Computed values

## TmMg(100) on BaCu2S2(100)
r2SCAN+rVV10 results
shortest distance across: 2.56 Å
interface dipole: -1.10 eV

## R-3m RbLuO2(10-14) on R-3m YOF(0001), fit 2
r2SCAN+rVV10 with HSE06 band edges results
valence offset (film less substrate): 1.17 eV
conduction offset (film less substrate): -0.322 eV

## Si3Ge(112) [diamond structure (110)] on SiGe(110)
r2SCAN+rVV10 results
work of separation: 3.28 J/m²
shortest distance across: 2.35 Å
interface dipole: -0.0938 eV

## bismuth scandate (BiScO3) (C2/c, monoclinic)
r²SCAN results
bulk modulus: 98 GPa

## W/ZnTe(001) Schottky junction
r2SCAN with HSE06 band edges results
remark: this method failed a lab check: a barrier's change between two contacts on one III–V crystal; this method failed a lab check: a barrier's change between two nitrides or other such compounds on Si or Ge
electron barrier: 1.25 eV
hole barrier: 0.708 eV

## P63/mmc CuAlO2(10-10) on P63/mmc MoSe2(0001)
r2SCAN+rVV10 with HSE06 band edges results
valence offset (film less substrate): -0.727 eV
conduction offset (film less substrate): 1.37 eV

## Mo0.5W0.5Te2/PtSe2 heterobilayer
r2SCAN+rVV10 with HSE06 band edges results
remark: this method failed a lab check: barrier for holes
hole barrier from the lower sheet into the upper: -0.782 eV

## Ni(100) on Cu(100), coincidence cell 2
r2SCAN+rVV10 results
work of separation: 4.78 J/m²
shortest distance across: 2.48 Å
contact potential: 0.403 eV

## tsumgallite (gallium oxyhydroxide)
HSE results
complexity factor of the electrons in HSE06: 1
electron mass in HSE06, in the lightest direction: 0.31 mₑ
electron mass in HSE06, in the heaviest direction: 0.35 mₑ
least vertical distance from the electrons' band to the next, near its edge, in HSE06: 2.29 eV
assured complexity factor of the electrons in HSE06: 1
assured density-of-states mass of the electrons in HSE06: 0.32 mₑ

## monolayer BiOCl on Ir(111)
r2SCAN+rVV10 with HSE06 band edges results
remark: this method failed a lab check: a barrier's change between two contacts, against spectra
hole barrier: 3.29 eV

## TiB2/Si(001) Schottky junction
r²SCAN results
interface energy: 2.52 J/m²

## Im-3m K(110) on Fm-3m TiN(100)
r2SCAN+rVV10 results
work of separation: 0.425 J/m²
shortest distance across: 2.96 Å
contact potential: -0.426 eV

## Bi2O2Se(112) on Ag4SiO4(111)
r2SCAN+rVV10 results
work of separation: 1.03 J/m²
shortest distance across: 2.19 Å
interface dipole: -1.01 eV

## Cu3Sn(100) contact to PbCl2(001)
r2SCAN+rVV10 with HSE06 band edges results
remark: this method failed a lab check: a barrier's change between two metals on one substrate
electron barrier: 1.32 eV
hole barrier: 2.93 eV

## film of NaO(10-10) on GeSe(001)
r2SCAN+rVV10 with HSE06 band edges results
valence offset (film less substrate): -1.25 eV
conduction offset (film less substrate): 1.40 eV

## AgInTe2(110) on Ca3SiO(001)
r2SCAN+rVV10 results
work of separation: 1.35 J/m²
shortest distance across: 2.51 Å
interface dipole: 2.36 eV

## P-6m2 MoP(10-11) on R-3c Al2O3(0001)
r2SCAN+rVV10 results
shortest distance across: 2.40 Å
interface dipole: 0.440 eV

## Ga4SnO8 (C2/m)
r2SCAN+rVV10 results
work of adhesion to Ni(111) by r2SCAN+rVV10: 0.85 J/m²

## ScF3(110) on MoSe2(0001)
r2SCAN+rVV10 results
work of separation: 0.120 J/m²
shortest distance across: 3.20 Å
interface dipole: -0.0488 eV

## SiGe (Ge content 75%)/Si interface, coherently strained to (110)-oriented Si0.5Ge0.5
HSE06 + spin-orbit coupling results
electron barrier from the first layer into the second: -0.396 eV
hole barrier from the first layer into the second: 0.556 eV
calculated first layer's gap: 0.815 eV
calculated second layer's gap: 0.975 eV

## HfSi/SiGe(001) Schottky junction
r2SCAN with HSE06 band edges results
electron barrier: 0.617 eV
hole barrier: 0.417 eV

## Fm-3m Co(110) on P-4m2 AlInAs2(100) [zincblende (110)]
r2SCAN+rVV10 results
shortest distance across: 2.44 Å
interface dipole: 0.0244 eV

## TiTe2(0001) on SrPd5(10-10)
r2SCAN+rVV10 results
work of separation: 1.61 J/m²
shortest distance across: 2.59 Å
contact potential: -0.226 eV

## Ga3 Y1 (Pm-3m, cubic)
r²SCAN results
shear modulus: 40 GPa
Young's modulus: 102 GPa